Simulation summary

SrLuAgSe3 in Cmcm; r²SCAN; density 6.698 g/cm³; mean distance to the nearest neighbour 2.725 Å; lattice constant a 4.141 Å; lattice constant b 13.76 Å; lattice constant c 10.57 Å; mean distance from the Lu site to its 6 nearest neighbours 2.879 Å
ordered Ba₀.₇₅Ca₀.₂₅Te in P4/mmm; r²SCAN; density 4.816 g/cm³; mean distance to the nearest neighbour 3.361 Å; lattice constant a 4.907 Å; lattice constant c 13.78 Å; mean distance from the Te site to its 6 nearest neighbours 3.462 Å
Al₆ZnMg₂ in C2/m; r²SCAN; density 2.808 g/cm³; mean distance to the nearest neighbour 2.659 Å; lattice constant a 9.538 Å; lattice constant b 5.605 Å; lattice constant c 6.152 Å; β of the conventional cell 97.15 °
Mg₂K₂SbP in P4mm, 1 + 1 superlattice; r²SCAN; density 2.727 g/cm³; mean distance to the nearest neighbour 2.994 Å; lattice constant a 4.626 Å; lattice constant c 7.955 Å; mean distance from P to its 4 nearest neighbours 2.682 Å; mean distance from Sb to its 4 nearest neighbours 2.867 Å